Simulation summary

HSE run on diamond-cubic Ge (space group Fd-3m), I on Ge's site, charge +1 (remark: rough, as its electronic state depends on the k-points; the force constants are rough) finished: on-site force constant of I (softest direction) = 2.7 eV/Å², on-site force constant of I (intermediate direction) = 2.7 eV/Å², on-site force constant of I (stiffest direction) = 3.1 eV/Å²